CaNiO3 [R-3c], (11-20) surface, 5.3 Å film / BEEF-vdW / E_vac − E_F: 6.0 eV
MoGeSi(100) [#129], 13.6 Å thick film / PBEsol / surface formation energy: 2.2 J m-2
SnGe2S3 [#11] / r2SCAN (remark: doubtful: it includes the strain energy of another functional's geometry) / formation energy per atom: -0.3 eV/atom
PdPt6V [#123], neutral vacancy on the Pd sublattice (v_Pd), relative to the pure elements, supercell of 32 atoms / PBEsol / formation energy E_f: 1.2 eV
W3Ta4(010) [#8], 6.4 Å thick film / HSE06 (remark: doubtful: it includes the strain energy of another functional's geometry) / surface formation energy: 3.6 J m-2
Pb2AgZnBa2 [#12] / SevenNet-l3i5 (machine-learned potential) / polycrystalline shear wave velocity: 1.372 km s⁻¹ / Debye temperature Θ_D from the average sound velocity: 140.6 K
GaAlSbAs [#65] / r2SCAN / hole conductivity effective mass (directional harmonic mean): 0.178 m0 / mixing enthalpy with respect to Cmmm Al2SbAs and Cmmm Ga2SbAs: 9.015 meV atom⁻¹
Al6GaP6As [#160], neutral vacancy on the Al sublattice (V_Al) (site 3 of 6), relative to the pure elements, supercell of 42 atoms / LDA (remark: doubtful: it includes the strain energy of another functional's geometry) / formation energy E_f: 5.3 eV
Hf2CSe(11-20) [#160], 5.1 Å thick film / HSE06 / conduction band minimum below the vacuum level: 3.5 eV
InCoRhSc(110) [#216], 4.4 Å thick film / PBEsol / calculated VBM–CBM gap: 0.0 eV
AlGeO3 [#162] / HSE06 / calculated minimum direct energy gap: 5.031 eV
CrCdTlCl6 [#149], neutral interstitial Cl (Cl_i), 27-atom simulation cell / r2SCAN / calculated maximum bandgap in the neighbourhood of the Fermi energy: 2.059 eV / calculated energy gap between occupied and unoccupied states: 0.174 eV
AlCu8, (100) thin film, ~8 Å thick ({110} of the parent cubic lattice) / HSEsol (remark: doubtful) / DOS within ~0.2 eV of E_F: 0.229 states/eV per atom
PtPdSi [Pnma], neutral Pd vacancy, 24-atom cell / r2SCAN / DOS within ~0.4 eV of E_F: 0.213 states/eV per atom
RuZrSi [#9], neutral vacancy on the Si sublattice (V_Si) (next to 3 Ru and 6 Zr), relative to the pure elements, supercell of 36 atoms / MACE-MPA-0 (machine-learned potential) / formation energy E_f: 3.3 eV
ZnTaTi2(110) [#123], 9.1 Å thick film / PBEsol (remark: doubtful: the cells may differ in a second way, such as a distortion that only some of them made, so their differences needn't come from the stated change) / E_vac − E_F: 4.5 eV
YZr3Al8 [P3m1] / MACE-MPA-0 (machine-learned potential) / C44: 70.79 GPa / ν_VRH: 0.237
Cu3Nb2Si [#194], Nb-site Ta (Ta_Nb), 1 out of 12 / PBEsol / DOS within ~0.4 eV of E_F: 0.969 states/eV per atom
GaInPd2(110) [#123], 10.9 Å thick film / HSE06 / E_vac − E_F: 4.6 eV
Sc5SiSe3S [#8] / MS1 / calculated VBM–CBM gap: 0.0 eV
Cu8Co(110) [#139], 10.6 Å thick film / PBEsol / E_vac − E_F: 4.7 eV
Ir4Ru(100) [#87], 15.1 Å thick film / HSE06 (remark: doubtful: it includes the strain energy of another functional's geometry) / surface formation energy: 3.8 J m-2
ZnHgSSe(11-20) [#160], 4.0 Å thick film / HSE06 / calculated minimum direct energy gap: 2.750 eV
Fe3Sn7 [Im-3m], neutral Fe vacancy, 40-atom cell / r2SCAN / mean radial shift ⟨Δr⟩ of the defect's first neighbours (negative if inward): 0.083 Å / maximum host-atom displacement: 0.206 Å
Ca2Ni3AlSi4 [P-4m2], neutral Si vacancy (site 3 of 3), 30-atom cell, from the pure elements / HSE06 (remark: doubtful: it includes the strain energy of another functional's geometry) / formation energy E_f: 1.7 eV
GaSBr [Pmn21], sheet, 2 layers / TASK / ionization potential (IP): 7.1 eV
Zn4SrSi3 [#123] / r2SCAN / DOS within ~0.4 eV of E_F: 0.200 states/eV per atom
Ti2CuTe4 [#141], Cu-site In (In_Cu), 1 out of 4 / HSE06 (remark: doubtful: it includes the strain energy of another functional's geometry) / substitution energy: -0.9 eV
Ag3BrI2 [#44] / PBEsol / hole conductivity effective mass (directional harmonic mean): 0.401 m0 / Voigt–Reuss–Hill shear modulus: 5.64 GPa / Young's modulus (Voigt–Reuss–Hill average): 16.05 GPa / ν_VRH: 0.423 / isotropic aggregate V_P: 2.721 km s⁻¹
Al8Cu3Ni3Ir2 [#99], Cu-site Ag (Ag_Cu) (next to 8 Al, 1 Cu and 5 Ir), 1 out of 6 / HISS / DOS within ~0.4 eV of E_F: 0.246 states/eV per atom
AlGa3NAs3 [#25], neutral Ga on the Al site (Ga_Al), relative to the pure elements, supercell of 32 atoms / HSE06 (remark: doubtful: it includes the strain energy of another functional's geometry) / formation energy E_f: 0.9 eV
BiBr [#2], Bi-site Pb (Pb_Bi) (site 1 of 4), 1 out of 16 / rVV10 / M_tot per cell: 1 μB / maximum local spin moment: 0.253 μB